LaNbO6Ti (space group C2)
functional: r2SCAN
maximum squared thickness-shear coupling factor: 0.3 %
maximum effective transverse piezoelectric coefficient e_31,f: 0.19 C m⁻²
maximum piezoelectric energy-harvesting figure of merit (FOM): 0.16 GPa

Ag2ZnMnO4 (space group P2/m)
functional: r2SCAN+U and HSE06
wavenumber ν̃ of the most intense IR line: 443 1/cm
maximum IR mode intensity: 1252 km/mol
infrared intensity sum: 5152 km/mol
largest ω_LO among the polar modes: 679 1/cm